* MoTi7Ca32N32 (No. 1): GGA-PBEsol (remark: the magnetic order is undecided) largest atomic moment 0.13 μB, magnetisation 0.02 T, size of the spin polarisation at Fermi level 28 %